## IrCoNi2Si4 (space group Pm, no. 6), (001)-plane biaxial strain: +1.5%
DFT (PBE) results
volume per atom: 13.0 Å3/atom